{"formula": "Ta3Co2Pd2(112)", "sg": "I4/mmm, No. 139", "xc": "r²SCAN", "surface energy per unit area [J/m^2]": 2.4}
{"formula": "Al4IrF15", "sg": "R-3c", "case": "(01-12) surface", "xc": "r²SCAN", "surface energy per unit area [J/m^2]": 1.2}
{"formula": "Ta4Ir2N(331)", "sg": "Fd-3m, No. 227", "xc": "r²SCAN", "surface energy per unit area [J/m^2]": 2.7}
{"formula": "Ge4Se3S", "sg": "P-1", "case": "(001) surface", "xc": "r2SCAN+rVV10", "surface energy per unit area [J/m^2]": 0.2}
{"formula": "RhPO4 (rhodium phosphate)", "sg": "Cmcm, No. 63", "case": "(001)-oriented surface", "xc": "r²SCAN", "surface energy per unit area [J/m^2]": 1.4}
{"formula": "Pt2ZrAl(11-20)", "sg": "P63/mmc, No. 194", "xc": "PBEsol", "surface energy per unit area [J/m^2]": 2.1}
{"formula": "Al3RuO6", "sg": "C2", "case": "(100) surface", "xc": "r²SCAN", "remark": "may be polar", "surface energy per unit area [J/m^2]": 1.9}
{"formula": "LiScCuAl(331)", "sg": "F-43m, No. 216", "xc": "r²SCAN", "surface energy per unit area [J/m^2]": 1.4}
{"formula": "TaNi(001)", "sg": "P4/nmm, No. 129", "case": "no spin", "xc": "r²SCAN", "surface energy per unit area [J/m^2]": 2.5}
{"formula": "Au7Hg", "sg": "I4/mmm", "case": "(114) surface", "xc": "r²SCAN", "surface energy per unit area [J/m^2]": 0.8}
{"formula": "Pb2Ta2O7 (lead pyrotantalate)", "sg": "Cmc21, No. 36", "case": "(041)-oriented surface", "xc": "r2SCAN+rVV10", "surface energy per unit area [J/m^2]": 0.9}
{"formula": "Sc2CuAs(110)", "sg": "Pmmn, No. 59", "xc": "r²SCAN", "surface energy per unit area [J/m^2]": 1.0}
{"formula": "Ac2O2Te(001)", "sg": "I4/mmm, No. 139", "xc": "r2SCAN+rVV10", "surface energy per unit area [J/m^2]": 0.9}
{"formula": "AlTiTe3Cl", "sg": "P2/m", "case": "(001) surface", "xc": "r2SCAN+D4", "surface energy per unit area [J/m^2]": 0.1}
{"formula": "Ca13Pb2Ti15Tc2O48(001)", "sg": "P1, No. 1", "xc": "r²SCAN", "remark": "may be polar", "surface energy per unit area [J/m^2]": 1.1}
{"formula": "Ti3N4", "sg": "Cmmm", "case": "(021) surface", "xc": "r²SCAN", "surface energy per unit area [J/m^2]": 1.1}
{"formula": "Cu4CdZnGe2O8", "sg": "Pbcm", "case": "(210) surface", "xc": "r²SCAN", "surface energy per unit area [J/m^2]": 0.8}
{"formula": "NaLi3TiTeSe3(110)", "sg": "P21, No. 4", "xc": "r2SCAN+rVV10", "surface energy per unit area [J/m^2]": 0.3}
{"formula": "NaLaTi2O6 (sodium lanthanum titanate)", "sg": "R3, No. 146", "case": "(01-15)-oriented surface", "xc": "r²SCAN", "surface energy per unit area [J/m^2]": 1.2}
{"formula": "SrCoGe2(001)", "sg": "Cmcm, No. 63", "xc": "r²SCAN", "surface energy per unit area [J/m^2]": 0.9}
{"formula": "ThTi2O6 (thorium titanate)", "sg": "P-31m, No. 162", "case": "(10-11)-oriented surface", "xc": "r²SCAN", "surface energy per unit area [J/m^2]": 0.9}
{"formula": "Cu(HSO4)2 (copper(II) hydrogen sulfate)", "sg": "P21/c, No. 14", "case": "(10-2)-oriented surface", "xc": "r2SCAN+U+rVV10", "remark": "perhaps lowered by a distortion", "surface energy per unit area [J/m^2]": 0.4}
{"formula": "LiSbTe2(10-14)", "sg": "R-3m, No. 166", "xc": "r2SCAN+rVV10", "surface energy per unit area [J/m^2]": 0.3}
{"formula": "NiSe (nickel selenide)", "sg": "R3m, No. 160", "case": "(10-10)-oriented surface", "xc": "r²SCAN", "surface energy per unit area [J/m^2]": 0.5}